DFT results

[HSE06] BaSbAs (space group P2_1/m), (010)-oriented surface, 6.4 Å thin film (remark: doubtful: it includes the strain energy of another functional's geometry): specific surface energy = 0.59 J/m²